The (110) surface of ZrTiPd2 in P4/mmm (8.7 Å film) was studied in HSE, where its average DOS within approximately ±0.2 eV of the Fermi level equals 0.780 states/eV per atom.